First-principles data

| compound | space group | case | functional | typical P–P nearest-neighbor distance [angstrom] | typical interatomic distance from phosphorus to the closest copper atom [angstrom] | typical interatomic distance from phosphorus to the closest aluminum atom [angstrom] | typical Cu–Cu nearest-neighbor distance [angstrom] | typical interatomic distance from copper to the closest aluminum atom [angstrom] | typical Al–Al nearest-neighbor distance [angstrom] |
|---|---|---|---|---|---|---|---|---|---|
| CuAl2 | I4/mcm | randomly placed P atoms on Al sites, 6.2 per 100 lattice sites, or 9% of the Al sites | DFT-PBEsol | 3.87 | 2.44 | 2.51 | 2.42 | 2.52 | 2.70 |